Computed values

formula, space group, case, functional, result
Ba2Mg2As2O, P63/mmc, at 600 K, r2SCAN+rVV10, phononic part of the thermal conductivity 1.9 W/(m·K); kL (no isotope scattering) 1.9 W/(m·K); lattice thermal conductivity at a grain size of 100 nm 1.5 W/(m·K); lattice contribution to the thermal diffusivity 1.1 mm²/s; CV 1.64 MJ/(m³ K); anharmonic phonon linewidth as a percentage of phonon frequency (weighted by heat capacity) 3.1
Cd2Sn2AsP3, C2, at 600 K, r2SCAN+rVV10, frequency below which phonons contribute 50% of κL 33 cm^-1; frequency below which phonons contribute 90% of κL 85 cm^-1